DFT results

LaGaSn (Cc) | r2SCAN | modulus of the gallium nuclear quadrupole coupling e²Qq/h 5.37 MHz | highest zero-field quadrupole resonance frequency of the Ga nuclei 2.92 MHz | V<sub>zz</sub>(Sn) -10.3 ×10²¹ V/m² | EFG asymmetry parameter η at the Sn site 0.36
Zr<sub>2</sub>Pd<sub>2</sub>GaSb (I-42d) | r²SCAN shifted to the HSE06 gap | refractive index for 589 nm light polarised normal to the c axis 4.85 | c-axis refractive index at 589 nm 5.34
Sc<sub>6</sub>Sn<sub>2</sub>C (Fm-3m) | r2SCAN | N(E<sub>F</sub>) with SOC 0.90 per eV per atom
Cs<sub>3</sub>Pb<sub>2</sub>Cl<sub>9</sub> (P-3m1) | r²SCAN+rVV10 | N(E<sub>F</sub>) with SOC 0.04 per eV per atom
V<sub>5</sub>W<sub>4</sub>Zn (P4/mmm) | r2SCAN | small-sphere absorption in water over the 400–700 nm range 11 μm²/μm³ | small-sphere absorption in water over the 700–1350 nm range 3.9 μm²/μm³
Cs2LiUCl6 (Fm-3m) | r²SCAN+U | magnitude of the U spin magnetic moment with spin-orbit coupling 2.60 μ_B | net μ<sub>spin</sub> (SOC) 2.90 μB per formula unit
Ca<sub>4</sub>IrZn (C2/c) | r2SCAN | CIELAB lightness 82 | CIE a* 0.00 | b* 10 | C* value in CIELAB color space 10
Fe<sub>5</sub>Rh<sub>6</sub>Zn (Immm) | r2SCAN | second-order elastic constant C<sub>44</sub> 123 GPa | second-order elastic constant C<sub>55</sub> 75.6 GPa | second-order elastic constant C<sub>66</sub> 112 GPa
C<sub>7</sub>H<sub>8</sub>BrNO (P-1) | r²SCAN+rVV10 | shortest H–O distance 0.99 Å | shortest C–H distance 1.08 Å | shortest C–N distance 1.31 Å | shortest C–O distance 1.35 Å | smallest carbon–carbon separation d<sub>min</sub> 1.38 Å | shortest C–Br distance 1.91 Å
Tl<sub>2</sub>ZnSnS<sub>4</sub> (I-42m) | r²SCAN+rVV10 | V<sub>zz</sub>(Tl) 1.22 ×10²¹ V/m² | EFG asymmetry parameter η at the Tl site 0.92 | V<sub>zz</sub>(Zn) -2.05 ×10²¹ V/m² | EFG asymmetry parameter η at the Zn site 0.00 | modulus of the zinc nuclear quadrupole coupling e²Qq/h 6.04 MHz | highest zero-field quadrupole resonance frequency of the Zn nuclei 1.81 MHz
CaLaNi2 (Amm2) | r2SCAN | modulus of rigidity (G) 19.5 GPa | elastic modulus 51.1 GPa | ν 0.31 | crystal density 5.51 g cm⁻³ | B 43.8 GPa | universal anisotropic index 0.42
silicon monoarsenide (SiAs) (Cmc2<sub>1</sub>) | r²SCAN+SOC | valence-band spin splitting Δ<sub>v</sub> 0.00 meV | magnitude of the conduction-band spin splitting 2 meV
NiInGa2 (Cmcm) | r2SCAN | D(E<sub>F</sub>) 0.27 per eV per atom
Sr<sub>2</sub>RhH<sub>5</sub> (I4mm) | r2SCAN | average Bader charge of Sr 1.47 e | average Bader charge of Rh -0.52 e | average Bader charge of H -0.49 e
CsRb<sub>5</sub>Cl<sub>6</sub> (C2/m) | r²SCAN+rVV10 | average Bader charge of Cs 0.84 e | average Bader charge of Rb 0.85 e | average Bader charge of Cl -0.85 e
Mg<sub>2</sub>RhB<sub>6</sub> (Pbam) | r2SCAN | second-order elastic constant C<sub>11</sub> 478 GPa | second-order elastic constant C<sub>12</sub> 96.9 GPa | second-order elastic constant C<sub>13</sub> 65.1 GPa | second-order elastic constant C<sub>22</sub> 453 GPa | second-order elastic constant C<sub>23</sub> 63.7 GPa | second-order elastic constant C<sub>33</sub> 370 GPa